First-principles data

r2SCAN+rVV10 run on Ba4O3(01-12) (#166), half a plane of O termination above Ba finished: work function = 2.55 eV
DD-RSH-CAM run on BiSe2 (#12), P substitutional on Se (PSe), Wyckoff position 4i (0.39, 0, 0.93) finished: transition level above valence band (+3/-1) = 0.55 eV, transition level below conduction band (+3/-1) = 0.51 eV
r2SCAN meta-GGA run on Sn6SiO8(10-10) (#186), Sn termination above O finished: surface energy = 0.21 J/m2
r2SCAN+rVV10 with HSE06 band edges run on ThNBr (#129), N interstitial (N_i), growth conditions most conducive to defect formation (remark: further charges may be stable) finished: formation energy with Fermi level in mid gap = 3.77 eV
r2SCAN with HSE06 band edges run on NaCuTiS3 (#62), Mg substitutional on Cu (MgCu), growth conditions most conducive to defect formation finished: formation energy with Fermi level at valence band top (charge +1) = 0.56 eV, formation energy with Fermi level at valence band top (charge 0) = 1.39 eV
r2SCAN with HSE06 band edges run on HfZrO4 (P-1), F on O's site, site 2i at 0.43 0.17 0.34, in the growth that favours it most (remark: further charges may be stable) finished: formation energy with Fermi level at valence band top (charge +1) = -4.25 eV, formation energy with Fermi level at valence band top (charge 0) = 0.63 eV
r2SCAN+rVV10 run on SrZnSbO (#156) finished: states at Fermi level with spin-orbit coupling = 0.30 per eV per atom
HSE06 hybrid DFT run on Pb3O4(110) (#55), O termination above 2 Pb, from the bulk band edges finished: ionization potential = 5.55 eV
r2SCAN+rVV10 with HSE06 band edges run on Rb2AgNbS4 (#70), Sr substitutional on Ag (SrAg) (remark: further charges may be stable) finished: unpaired electrons (charge +1) = 0.00, unpaired electrons (charge 0) = 1
r2SCAN+rVV10 with HSE06 band edges run on W3MoSe8 (#187), missing W atom (VW), 1a site (0, 0, 0), most favorable growth conditions for the defect (remark: further charges may be stable) finished: formation energy with Fermi level at valence band top (charge +1) = 3.34 eV, formation energy with Fermi level at valence band top (charge 0) = 3.45 eV, formation energy with Fermi level at valence band top (charge -1) = 3.99 eV, formation energy with Fermi level at valence band top (charge -2) = 4.75 eV
r2SCAN meta-GGA run on NaInW2O8(010) (#13), 4 O termination above NaIn finished: tensile surface stress averaged over directions = 0.7 N/m
r2SCAN with HSE06 band edges run on MgGeN2 (#122), H interstitial (H_i), growth conditions most conducive to defect formation finished: formation energy with Fermi level in mid gap = 1.31 eV